DFT results

At the one-shot HSE06 on r2SCAN+rVV10 orbitals and geometries level, a free-standing ZrO₂ slab (parent phase: tetragonal P42/nmc, orientation: (112), cation layers: 8) (H₂O adsorbed on both surfaces at 3 per 37 Å² each, indexed to lattice parameters 3.6, 3.6 and 5.2 Å) (remark: not checked against measurements; it may have no barrier to the lower form; some molecules are loosely bound and turn easily; sensitive to the arrangement of H; only metastable) shows an IE shift vs. bare film (from bulk E_v, avg. of both faces) of 0.98 eV.